Calculated properties

DFT-PBEsol run on orthorhombic YScIn2N4 in Pmm2, -3% uniaxial deformation along [001] finished: strain-induced change in total energy = 10.69 meV atom⁻¹, longitudinal stress in uniaxial tension (+) or compression (−) = -9.188 GPa
DFT-HSE06 run on trigonal MnNi3Ga2 in P-3m1, (0001) biaxial strain, ε = +1.5% (remark: doubtful) finished: strain-induced change in total energy = 5.399 meV atom⁻¹, mean in-plane stress (negative in compression) = 4.729 GPa
DFT-HSE06 run on Mg3O2Se in Cc finished: maximum phonon frequency at Γ (simulation cell) = 546.1 cm⁻¹
vdW-DF-cx run on rhombohedral Cd2YSbO6 in R3 finished: average volume per atom = 13 Å3/atom
WC run on K2PtS2 in Cmc21, at 4 GPa finished: theoretical min. direct gap = 1.710 eV
DFT-r2SCAN run on orthorhombic Mg2LaPd2 in Fmmm finished: electronic DOS in a window of about ±0.4 eV centered on the Fermi energy = 0.495 states/eV per atom
HSE03 run on HfTiMnAu in P4mm (remark: without LO-TO splitting) finished: highest Γ-point phonon frequency = 307 cm⁻¹
DFT-r2SCAN run on hexagonal SrPt2Cd3 in P6/mmm finished: volumetric mass density = 10.24 g/cm3, average nearest-neighbour interatomic distance = 2.887 Å, unit-cell parameter a = 5.876 Å, c = 4.418 Å, mean distance between the cadmium site and the 8 closest atoms = 2.862 Å
DFT-HSE06 run on orthorhombic Ca2TeF2 in Fmmm finished: theoretical bandgap = 2.3 eV
r²SCAN+D3(BJ) run on cubic Cu3AgBr4 in P-43m finished: orientationally averaged effective hole mass (harmonic average) = 0.709 mₑ
mBEEF run on cubic NaLi2P in Fm-3m finished: average volume per atom = 15 Å3/atom
PBEsol+U run on AgZnVS2O2 in C2 finished: average volume per atom = 18 Å3/atom